Simulation summary

derived from HSE06, and from the study of a defect (r²SCAN+rVV10, against HSE06's band edges) gives a Zr-on-Al substitution (Zr(Al)) in ordered AlSb₀.₅As₀.₅ [P4̄m2] a formation energy of ionised Zr at the conduction-band bottom of 2.90 eV.